First-principles data

| Compound | Symmetry | Functional | Result |
|---|---|---|---|
| Sc3MoRu4 | R-3m, no. 166 | r2SCAN | shortest Mo–Ru bond length 2.62 Å; shortest Sc–Ru bond length 2.66 Å |
| LaAuGe3 | I4mm, no. 107 | r2SCAN | shortest Au–Ge bond length 2.53 Å; nearest-neighbour Ge–Ge distance 2.61 Å; shortest La–Ge bond length 3.35 Å |
| Nb5W4Al | P4/mmm, no. 123 | r2SCAN | shortest Nb–W bond length 2.75 Å; shortest Nb–Al bond length 2.79 Å |
| C13H19ClO4 | P21, no. 4 | r2SCAN+rVV10 | shortest C–H bond length 1.09 Å; nearest-neighbour C–C distance 1.33 Å; shortest C–O bond length 1.42 Å; shortest C–Cl bond length 1.82 Å |
| KNiInCl6 | P312, no. 149 | r2SCAN+U+rVV10 | shortest Ni–Cl bond length 2.42 Å; shortest In–Cl bond length 2.52 Å; shortest K–Cl bond length 3.07 Å |
| Hf5ZnBi3 | P63/mcm, no. 193 | r2SCAN | shortest Hf–Zn bond length 2.73 Å; nearest-neighbour Hf–Hf distance 2.92 Å; shortest Hf–Bi bond length 2.99 Å |
| Co2GeS4 | Fd-3m, no. 227 | r2SCAN | shortest Co–S bond length 2.31 Å; shortest Ge–S bond length 2.33 Å |
| LaY3Ti4O12 | Pm | r2SCAN+U | shortest Ti–O bond length 2.02 Å; shortest Y–O bond length 2.24 Å; shortest La–O bond length 2.37 Å |
| W7Mo4Cr | P1, no. 1 | r2SCAN | shortest W–Cr bond length 2.69 Å; shortest W–Mo bond length 2.69 Å |
| C21H28N2O6 | P1, no. 1 | r2SCAN+rVV10 | shortest H–O bond length 0.97 Å; shortest C–H bond length 1.08 Å; shortest C–N bond length 1.16 Å; shortest C–O bond length 1.23 Å; nearest-neighbour C–C distance 1.35 Å |
| MnAu8Al2 | P-1, no. 2 | r2SCAN | shortest Au–Al bond length 2.56 Å; shortest Mn–Au bond length 2.79 Å |
| BaEuSn | Pnma, no. 62 | r2SCAN | shortest Eu–Sn bond length 3.34 Å; shortest Ba–Sn bond length 3.62 Å |